First-principles data

InLiPCl in R3m, no. 160, pressure: 4 GPa by PBE+D3(BJ) => cell length a 3.883 Å, unit-cell parameter c 17.69 Å, D_calc 4.059 g cm⁻³, average nearest-neighbour interatomic distance 2.487 Å, minimum first-shell coordination distance d_min of Cl 2.507 Å, longest Cl bond length in the first coordination shell 2.507 Å
W6C5 in C2/m, no. 12 by LDA => cell length a 5.247 Å, cell length b 9.089 Å, unit-cell parameter c 5.227 Å, D_calc 16.43 g cm⁻³, average nearest-neighbour interatomic distance 2.133 Å, lattice angle β of the conventional cell 109.4 degrees
Sn2K2Se5 in C2/c, no. 15, +2% (010) biaxial strain by PBEsol => cell length a 11.78 Å, cell length b 8.001 Å, unit-cell parameter c 12.12 Å, D_calc 4.339 g cm⁻³, average nearest-neighbour interatomic distance 2.735 Å, minimum first-shell coordination distance d_min of K 3.274 Å
MoW3O12 in P4, no. 75, +0.75% (001) biaxial strain by PBE => cell length a 5.331 Å, D_calc 6.055 g cm⁻³, average nearest-neighbour interatomic distance 1.824 Å, minimum first-shell coordination distance d_min of Mo 1.723 Å, longest Mo bond length in the first coordination shell 1.907 Å, out-of-plane strain normal to (001) -0.265 %
L12 NiFe3, pressure: 3 GPa by PBE => cell length a 3.578 Å, D_calc 8.204 g cm⁻³, average nearest-neighbour interatomic distance 2.530 Å, mean distance d_avg of the 12 nearest atoms from the Ni site 2.530 Å
w-AlN, +0.5% (0001) biaxial strain by PBEsol => cell length a 3.129 Å, unit-cell parameter c 4.968 Å, D_calc 3.231 g cm⁻³, average nearest-neighbour interatomic distance 1.897 Å, minimum first-shell coordination distance d_min of Al 1.897 Å, longest Al bond length in the first coordination shell 1.905 Å [observed: unstrained AlN (P63mc): a = 3.11, c = 4.982 Å (fully relaxed); unstrained AlN (hexagonal, P63mc): density = 3.26 g/cm³ (theoretical)]
Pt6Mo2W in C2/m, no. 12, uniaxial [001] strain of -2.4% by PBEsol => cell length a 9.174 Å, cell length b 2.772 Å, unit-cell parameter c 11.14 Å, D_calc 19.37 g cm⁻³, average nearest-neighbour interatomic distance 2.692 Å, minimum first-shell coordination distance d_min of Pt 2.683 Å
AlIn4PAs4 in Cm, no. 8, -2% (010) biaxial strain by r2SCAN => cell length a 13.74 Å, cell length b 4.278 Å, unit-cell parameter c 10.15 Å, D_calc 5.225 g cm⁻³, average nearest-neighbour interatomic distance 2.522 Å, minimum first-shell coordination distance d_min of As 2.428 Å
ZnMgO2 in R-3m, no. 166, -4.5% (0001) biaxial strain by PBEsol => cell length a 2.872 Å, unit-cell parameter c 15.04 Å, D_calc 5.644 g cm⁻³, average nearest-neighbour interatomic distance 2.065 Å, minimum first-shell coordination distance d_min of Zn 2.106 Å, longest Zn bond length in the first coordination shell 2.106 Å
VTiCN in R3m by LDA => cell length a 2.925 Å, unit-cell parameter c 14.39 Å, D_calc 5.829 g cm⁻³, average nearest-neighbour interatomic distance 2.057 Å, minimum first-shell coordination distance d_min of C 2.035 Å, longest C bond length in the first coordination shell 2.085 Å
MgHgF4 in Cmmm, +0.8% biaxial strain in the (100) plane by PBE => cell length a 7.160 Å, cell length b 7.329 Å, unit-cell parameter c 3.326 Å, D_calc 5.724 g cm⁻³, average nearest-neighbour interatomic distance 2.083 Å, minimum first-shell coordination distance d_min of Mg 2.001 Å
Ti2CaSrO6 in I-42m, no. 121 by r2SCAN => cell length a 5.432 Å, unit-cell parameter c 7.829 Å, D_calc 4.593 g cm⁻³, average nearest-neighbour interatomic distance 2.066 Å, minimum first-shell coordination distance d_min of O 1.953 Å, longest O bond length in the first coordination shell 1.957 Å
TiHfLaLiO6 in F-43m, no. 216, pressure: 2.5 GPa by PBE => cell length a 7.945 Å, D_calc 6.200 g cm⁻³, average nearest-neighbour interatomic distance 2.121 Å, minimum first-shell coordination distance d_min of Ti 1.936 Å, longest Ti bond length in the first coordination shell 1.936 Å, volume strain ε_V -1.368 %
HfSnS4 in Cmmm, at 1.5 GPa by PBE => cell length a 8.500 Å, cell length b 8.633 Å, unit-cell parameter c 3.748 Å, D_calc 5.137 g cm⁻³, average nearest-neighbour interatomic distance 2.513 Å, minimum first-shell coordination distance d_min of Sn 2.521 Å
Ni3PtSi4 in Pm, no. 6, -1.5% (100) biaxial strain by PBE => cell length a 5.349 Å, cell length b 3.381 Å, unit-cell parameter c 5.668 Å, D_calc 7.833 g cm⁻³, average nearest-neighbour interatomic distance 2.311 Å, minimum first-shell coordination distance d_min of Ni 2.256 Å
NiCoSi4 in R-3m, no. 166 by PBEsol => cell length a 3.771 Å, unit-cell parameter c 18.49 Å, D_calc 5.032 g cm⁻³, average nearest-neighbour interatomic distance 2.291 Å, minimum first-shell coordination distance d_min of Co 2.276 Å, longest Co bond length in the first coordination shell 2.298 Å